Computed values

AgCuGeTe<sub>4</sub>Zn [I-4, no. 82]; r²SCAN; formation enthalpy: -0.21 eV/atom
BGa<sub>4</sub>P<sub>4</sub>Sb [R3m, no. 160]; vdW-DF2; DOS within ~0.2 eV of E<sub>F</sub>: 0.077 states/eV per atom